| compound | symmetry | system | method | result |
|---|---|---|---|---|
| Sc3FeO | Pm-3m | -0.5% biaxial strain in the (111) plane | DFT-r2SCAN | average DOS within approximately ±0.2 eV of the Fermi level 0.936 states/eV per atom; spin polarisation near the Fermi level 40.65 %; max. atomic spin moment ms 2.865 Bohr magnetons; E(ε) − E(0) 0.524 meV atom⁻¹; avg. in-plane stress (+ = tension) -1.096 GPa |
| CuPSe | Pmn2₁ | - | optB88-vdW | average DOS within approximately ±0.2 eV of the Fermi level 0.430 states/eV per atom |
| TiP-type ZrAs | - | at 2.5 GPa | DFT (LDA) | average DOS within approximately ±0.2 eV of the Fermi level 0.287 states/eV per atom |
| BaIrRhB₂ | I-4m2 | - | LAK | average DOS within approximately ±0.2 eV of the Fermi level 0.211 states/eV per atom |
| InGa₂BAs₄ | R3m | -2.4% biaxial strain in the (0001) plane | optB86b-vdW | average DOS within approximately ±0.2 eV of the Fermi level 0.037 states/eV per atom |
| LaPd₅Al₂ | I4/mmm | - | DFT-HSE06 | average DOS within approximately ±0.2 eV of the Fermi level 0.244 states/eV per atom |
| Ti₂Ag | I4/mmm | - | WC | average DOS within approximately ±0.2 eV of the Fermi level 0.706 states/eV per atom; mean Fermi velocity ⟨vF⟩ 3.268 10⁵ m/s |
| Co₂Sn₃Pb | Fmm2 | at 4 GPa | rev-vdW-DF2 | average DOS within approximately ±0.2 eV of the Fermi level 0.532 states/eV per atom |